First-principles data

hydroxylated alpha-phase Al2O3 (0001) with 15.3 × 10¹⁴ bridging OH groups per cm², surface O atom (bonded to H and 2 Al, and to Hf of the adsorbate; donating 2 H bonds to O; level with the adsorbate-free surface's top heavy atom; O-Al 1.91 to 2.02 Å, O-adsorbate Hf 2.18 Å) beside the adsorbed product of the step O-H* + HfI4 → O-HfI3* + HI, adsorption density 0.73 nm⁻² by r2SCAN+rVV10 (remark: the product may have lower forms) => bond length d(O-H) 0.99 angstrom, minimum hydrogen–acceptor distance in hydrogen bonds donated to oxygen 2.01 angstrom
α-cristobalite SiO2(101) with 4.9 single silanols per nm², surface O atom (bonded to H and Si, and to Hf of the adsorbate; level with the adsorbate-free surface's top heavy atom) beside the adsorbed product of the step Hf-O-H* + LaCp3 → Hf-O-La(C5H5)2* + CpH (earlier: HfCl4 binds at O-H and loses Cl as HCl, then H2O replaces the grafted group's Cl with OH, releasing HCl (three times)), coverage 0.61 per nm² by r2SCAN+rVV10 (remark: the product may have lower forms) => bond length d(O-H) 0.97 angstrom, bond length d(O-Si) 1.67 angstrom, oxygen–hafnium bond distance to the adsorbate 2.29 angstrom
bare monoclinic HfO2(-111), O atom (bonded to H and C, and to Hf of the surface; donating an H bond to O) of intact adsorbed MeOH, coverage 0.76 per nm² by r2SCAN+rVV10 => bond length d(O-H) 1.06 angstrom, bond length d(O-C) 1.43 angstrom, adsorbate–surface O–Hf bond length 2.22 angstrom, r(H···O) as hydrogen-bond donor 1.45 angstrom, Δz above the uppermost heavy atom of the adsorbate-free surface 0.7 angstrom
amorphous InGaZnO4 with 6.9 OH groups/nm², surface O atom (bonded to H, Zn and Ga; donating an H bond to O; 0.5 Å below the adsorbate-free surface's top heavy atom) beside reacted MeOH (split into CH3O (on Ga) and H (on O)), adsorption density 0.86 nm⁻² by r2SCAN+rVV10 (remark: one small patch, and a learned potential made the glass; the surface is metastable, as it has a lower form; other products may be lower) => bond length d(O-H) 0.99 angstrom, bond length d(O-Zn) 1.91 angstrom, bond length d(O-Ga) 1.94 angstrom, r(H···O) as hydrogen-bond donor 1.76 angstrom